| compound | space group | system | observed | method | calculated band gap [eV] |
|---|---|---|---|---|---|
| ZnIn2Te4 | I-4 | +1.6% biaxial strain in the (001) plane | unstrained ZnIn2Te4 (I-4): band gap = 1.4 eV (indirect, photoconductivity) | PBE | 0.82 |
| NbSnS3Se | P3m1 | - | - | LAK | 0.00 |